First-principles data

compound & symmetry & functional & calculated band gap [eV] & experiment \\
\hline
Ti3C2As & P63/mmc & PBEsol & 0.00 & - \\
TaMo$_3$N$_4$ & #164 & HSE06 & 0.00 & - \\
ordered Si$_{0.5}$Sn$_{0.5}$ & #187 & HSEsol & 0.60 & - \\
ordered Al$_{0.5}$In$_{0.5}$N & #115 & vdW-DF-cx & 1.22 & Al0.5In0.5N (alloy, wurtzite, P63mc): optical gap = 2.56 eV (film, sputtered on sapphire, degenerate n-type 10^20-10^21 cm-3, Burstein-Moss shifted) \\